First-principles data

scandium indium niobium oxide (ScInNb2O8) (P2, No. 3), 1/1 superlattice | mTASK (remark: doubtful) | conduction-band effective mass: 1.16 m0
Ca2Mg2TaNbN6 (C2), 1 + 1 superlattice | HSE | cell volume per atom: 13.9 Å³/atom
CsRbHfF4Br2 (P2/m, No. 10), 2/2 superlattice | WC (remark: doubtful: it includes the strain energy of another functional's geometry) | enthalpy of formation: -3.04 eV atom⁻¹
ZnSnAsP (I2_12_12_1, No. 24), 1/1 superlattice | r²SCAN | enthalpy of formation: -0.26 eV atom⁻¹